Computed values

| Crystal | Symmetry | System | experimental value | Theory | Remark | Result |
|---|---|---|---|---|---|---|
| AsCs4MgP | No. 160 | - | - | PET-OMAD-S+D3(BJ) (machine-learned potential) | - | formation enthalpy -0.38 eV/atom |
| Ni2RuSi4W2 | No. 156 | - | - | HSE06 | - | electronic density of states near the Fermi level (within about 0.2 eV) 0.314 states/eV per atom |
| Br6NaTa | No. 12 | sheet, 1L | - | rVV10 | - | harmonic average of the effective mass of holes over crystal directions 1.953 m_0 |
| Pt6ScZn | No. 123 | - | - | r2SCAN | - | electronic density of states near the Fermi level (within about 0.4 eV) 0.663 states/eV per atom |
| AcLaS4 | - | (010) film, film thickness ~8 Å, plane indexed on the ordered lattice, Sc replacing the outermost Ac atoms | - | r2SCAN | - | valence band maximum below the vacuum level 4.89 eV |
| Au2BaInSn | No. 129 | - | - | PBEsol | without LO-TO splitting | highest phonon wavenumber at q = 0 (without LO–TO splitting) 152 cm⁻¹ |
| 1T-hafnium ditelluride | No. 164 | Sr_Hf, 1/9 substitution | - | r2SCAN+D3(BJ) | - | unit-cell edge length a 4.038 Å; c lattice constant 6.694 Å; mean distance between the dopant and its 6 nearest neighbours 3.150 Å; change in average atomic volume 2.177 % |
| RhTi2 | No. 139 | Au_Ti, 1/18 substitution | - | BLYP | doubtful: it includes the strain energy of another functional's geometry | energy of substitution 0.82 eV |
| Si6TiV2 | No. 21 | Fe_V, 1/8 substitution | - | r2SCAN | - | energy of substitution 1.71 eV |
| Pd4Pt4Sn | I4/mmm | - | - | optPBE-vdW | - | electronic density of states near the Fermi level (within about 0.4 eV) 1.097 states/eV per atom; energy of mixing ΔE_mix (reference states: Pd8Sn and Pt8Sn, both in space group I4/mmm) 7.039 meV per atom |
| AcNaTe2 (11-20) | No. 166 | 4.7 Å thick | - | HSE06 | - | computed direct gap E_g,dir 3.115 eV |
| FeHfZn4 | No. 216 | Ta_Hf, 1/4 substitution | - | r2SCAN+rVV10 | doubtful: the cells may be in different spin or electronic states, so their differences needn't come from the stated change | energy of substitution -0.21 eV |
| Ir3NiSc4 | No. 139 | - | - | OFR2 | - | electronic density of states near the Fermi level (within about 0.4 eV) 0.435 states/eV per atom |
| V3Mn4Si | R-3m | Nb substituting for V (8-fold site), 1 in 12 | - | PBEsol | - | unit-cell edge length a 3.999 Å; c lattice constant 19.74 Å; mean distance between the dopant and its 8 nearest neighbours 2.486 Å; change in average atomic volume 1.499 % |
| InNTi2 (11-20) | No. 166 | 9.2 Å thick | - | r2SCAN+SOC | - | electronic density of states near the Fermi level (within about 0.2 eV) 0.536 states/eV per atom |
| C2Ga2TaTi3 | No. 156 | Cl_C (next to 6 Ti), 1/8 substitution | - | r2SCAN+SOC | - | electronic density of states near the Fermi level (within about 0.4 eV) 0.369 states/eV per atom |
| CaPZr (001) | No. 129 | 7.7 Å thick | - | r2SCAN | doubtful | work function φ 1.98 eV |
| Ni6P2Sr | No. 123 | neutral V_Ni (14-fold site), 36-atom supercell, referenced to the pure elements | - | SevenNet-0 (machine-learned potential) | - | defect formation enthalpy ΔH_f 1.23 eV |
| zinc indium selenide | No. 111 | neutral V_Zn, 28 atoms per supercell | undoped ZnIn2Se4 (defect chalcopyrite, I-4): band gap 1.82 eV (298 K) | HSE06 | - | computed max. energy gap near E_F 1.238 eV; computed HOMO-LUMO energy gap ΔE_HL 1.238 eV; total magnetic moment per cell 2 Bohr magnetons; highest spin moment of any atom 0.355 Bohr magnetons |
| V2MoRuCN | C2 | - | - | RPA@r2SCAN | - | energy of mixing ΔE_mix (reference states: Mo3RuCN and V3RuCN, both in space group Imm2) -11.61 meV per atom |
| Mg2O3Zn (010) | No. 40 | 11.9 Å thick | - | HSE06 | - | mean nearest-neighbour distance 1.911 Å; slab thickness d between the centres of the outermost atoms 9.839 Å; min. internuclear distance 1.783 Å |
| GaLaNPd | No. 129 | neutral V_N, 32 atoms per supercell | - | rev-vdW-DF2 | - | electronic density of states near the Fermi level (within about 0.4 eV) 0.392 states/eV per atom |
| Au5Ga2PbSn | No. 8 | - | - | PET-MAD-S 1.6 (machine-learned potential) | - | B_0 80 GPa |
| BaIn3Sr2 (101) | No. 123 | 7.7 Å thick | - | r2SCAN+SOC | - | electronic density of states near the Fermi level (within about 0.2 eV) 0.562 states/eV per atom |
| Cu2NiSn4 (010) | No. 12 | 4.1 Å thick | - | HSE12 | doubtful: it includes the strain energy of another functional's geometry | specific surface energy 0.86 J m-2 |
| Ga4ScTi2 (101) | No. 139 | 12.5 Å thick | - | LDA | - | electronic density of states near the Fermi level (within about 0.2 eV) 0.957 states/eV per atom |
| tetragonal Rb<sub>2</sub>KNbO<sub>4</sub> | I-42m, #121 | neutral antisite potassium on the rubidium sublattice, supercell size: 40 atoms | - | DD-RSH-CAM | - | computed max. energy gap near E_F 7.266 eV; computed HOMO-LUMO energy gap ΔE_HL 7.266 eV |
| AgCu2Mg3 (110) | No. 123 | 4.4 Å thick | - | LDA | doubtful | electronic density of states near the Fermi level (within about 0.2 eV) 0.456 states/eV per atom |
| PbO2 | C2/m | (100) surface, 7.8 Å film | - | HISS | - | computed direct gap E_g,dir 2.010 eV |
| Sc5SiTe5 | C2/m | - | - | HSE06 | - | electronic density of states near the Fermi level (within about 0.4 eV) 0.247 states/eV per atom |
| RbScGeBr6 | P312 | (11-20) surface, 10.5 Å film | - | sX-LDA | - | computed bandgap 3.60 eV |
| Ga3NiSr (100) | No. 107 | 8.5 Å thick | - | PET-OMat-S (machine-learned potential) | - | specific surface energy 0.79 J m-2 |